Calculated properties

formula & space group & case & theory & remark & result \\
\hline
tetragonal MoSi$_{2}$ & I4/mmm & Co$_\text{Mo}$ & r²SCAN + defect scattering theory & not checked against measurements; only the initial slope, as a whole at.% may add far less; it's magnetic in only some functionals; may not be converged with the cell's size & Δρ$_{0}$,avg/c in the dilute limit 78.3 μΩ cm per at.%; dρ_0,a/dc (c → 0) 108 μΩ cm per at.%; specific residual resistivity along the c axis (dilute limit) 18.3 μΩ cm per at.% \\
ring fragment cyclo[C(CH$_{2}$CH$_{3}$)(SiCl)CHCHCHCH] adsorbed on the Si-terminated NiSi$_{2}$(111) facet & - & - & r²SCAN+rVV10//rev-vdW-DF2 & the same calculation in rev-vdW-DF2 missed its lab check & E$_{form}$ using CH$_{4}$, SiH$_{4}$, HCl and H$_{2}$ gases as references 5.88 eV \\